Calculated properties

wet-etch step in which aqueous H2PO4⁻ breaks the Si-O bond of the SiO2 cluster model SiF3-OSiH3, 3 additional explicit H₂O, etchant at 1 mol L⁻¹, associative reaction path by LC-ωPBE-D3(BJ)/SMD//B3LYP-D4 (remark: this method missed its lab check) => Gibbs energy change ΔG for forming the prereaction complex from the separated reactants at 25 °C 24.4 kJ/mol, relative Gibbs energy of intermediate 1 (adduct, 25 °C, separated reactants = 0) -20.5 kJ/mol, ΔG of TS2 vs. separated reactants (Si–O formation, 25 °C) -2.5 kJ/mol, ΔG(IM2) relative to isolated reactants (adduct, T = 25 °C) -22.3 kJ/mol, Gibbs energy ΔG of transition state 3 (involving 2 hydrogen transfers) at 25 °C referenced to the reactants at infinite separation -3.7 kJ/mol, relative Gibbs energy of intermediate 3 (adduct, 25 °C, separated reactants = 0) -2.0 kJ/mol
nitrogen substituting for oxygen in amorphous InGaZnO4, parent site O, CN = 3: Ga 1.82 Å, In 2.10 Å, In 2.11 Å, Fermi level: CBM, references: ½N2, ½O2 by HSE06 (relaxed in HSE06) (remark: a learned potential made the glass; not checked against measurements, and a related check on crystals missed; one site in one model) => defect formation energy E^f[X^q] for q = +1 5.89 eV, defect formation energy E^f[X^q] for q = 0 4.50 eV, defect formation energy E^f[X^q] for q = -1 4.30 eV
NH3 binding to [In(NH3)3(H2O)3]³⁺ in water (giving [In(NH3)4(H2O)2]³⁺ + H2O) by PBE0-D3(BJ)/SMD//B3LYP-D4 with 12 explicit outer waters (remark: the same calculation in ωB97M-V/SMD missed its lab check; the method's mean absolute error on like measurements is 2.2 log units) => log K for binding at 25 °C 5.0
fluorinated bixbyite Y2O3(111), with 3.1 bridging F per nm², etch step HCl(g) → Cl (on 3 Y) + H (on 1 O) (HCl splitting its H-Cl bond, starting over Y and O), 1.94 nm² cell by HSE06-D3(BJ)//r2SCAN+rVV10 => calculated E_gap (thin slab, incl. surface states, before reaction) 5.15 eV, highest occupied level of the slab relative to the vacuum level before reaction -6.79 eV, LUMO level of the slab before the etch step (E_vac = 0) -1.63 eV, calculated electronic band gap of the product-adsorbed thin slab, with surface states included 5.20 eV
pristine Cu(111) slab, band of the rock of CH2 bonded to C and S (mixed with the rock of CH3 bonded to C; one mode per cell) at the reacting site after the step EtSH → SEt* + H* (EtSH dissociates at a bond to H), lateral cell size 0.9 nm² by rev-vdW-DF2 (remark: not checked against measurements; the product may have lower forms) => infrared intensity per cell for polarization perpendicular to the surface 1.9 km/mol
polar Pca2₁ Hf0.5Zr0.5O2 containing Ca on 6.25% of cation sites together with compensating O-site vacancies on 3.12% of O sites, (111) film, εxx = εyy = -2%, single SQS cell (Hf15Zr15Ca2O62) by r2SCAN+rVV10 => cell volume per cation 33.12 Å³, mean polar displacement of the anions from their fluorite sites 0.271 Å, average in-plane stress (positive = tensile, negative = compressive) -7.6 GPa
amorphous SiO2 with 4.1 Si-CH3 per nm², surface O atom (bonded to 2 Si, and to Al of the adsorbate; 1.5 Å below the adsorbate-free surface's top heavy atom) beside intact adsorbed AlMe2Cl, coverage 0.69 per nm² by r2SCAN on r2SCAN+rVV10 geometries (remark: one small patch, and a learned potential made the glass) => ground-state Bader charge of O -1.66 e, Bader charge on core-ionised O, counting the hole's positive charge -0.96 e
TiSi2 deposition via Ti(CH3)Cl3(g) + 6 SiHCl3(g) → TiSi2(s) + SiCl3CH3(g) + 3 SiCl4(g) + 6 HCl(g) by ωB97M(2) with measured sublimation enthalpies and rev-vdW-DF2's formation energy of the solid (remark: the same calculation in ωB97M-V missed its lab check) => enthalpy of reaction at 298 K 2.82 eV
a free-standing (110) film of 8 cation layers cut from monoclinic (P21/c) Hf0.5Zr0.5O2, Hf and Zr in alternate planes, with 3 × (O replaced by NH) on each face per 38 Å² cell by r2SCAN+rVV10 (remark: not checked against measurements; sensitive to the arrangement of H) => vacuum-level difference ΔE_vac between the two sides (absolute value) 0.01 eV, ionisation potential shift relative to the clean slab (measured from the bulk valence band maximum, averaged over the two faces) -0.72 eV
N_Ni in NiSi(010) (Ni/Si-terminated, site depth 0.1 Å), b < a < c setting, N relaxes off-site by r2SCAN+rVV10 on rescaled rev-vdW-DF2 geometries (remark: the same calculation in rev-vdW-DF2 missed its lab check on pure metals) => formation energy of substitutional N on the Ni site relative to NH3(g) − 3/2 H2(g) and ferromagnetic Ni(s) 1.01 eV, E_seg (vs. equivalent site 5.0 Å deep, negative when this site is preferred) -1.92 eV
bilayer HfSe2 (antiparallel, AbC AcB stacking), -4% equibiaxial strain, bottom-up stacking notation, uppercase anions by DFT-LDA (remark: not checked against measurements; rough, as the gap is nearly or fully closed) => absolute VBM position (referenced to the vacuum above) -5.031 eV, conduction band edge with respect to the vacuum level above the slab -5.424 eV
isolated neutral Ca–Sb atom pair, head-on approach along the lowest potential curve found, at the stated c.m. energy by scalar-relativistic Hartree-Fock (remark: not checked against measurements) => distance of closest approach at 1000 eV 0.607 Å, distance of closest approach at 3000 eV 0.4132 Å